First-principles data

Compound; Symmetry; Theory; Remark; Result
lithium gallium vanadium oxide Li₂GaVO₄; No. 82; DFT-r2SCAN; -; volume per atom 11.0 Å³/atom
intermetallic VFe₂Cu; No. 119; DFT-r2SCAN; doubtful; "density of states N(E) averaged over approximately E_F ± 0.2 eV 0.571 states/eV per atom; average v_F 3.132 10⁵ m/s; spin polarisation in the vicinity of the Fermi level -42.99 %; maximum local spin moment 2.609 μB"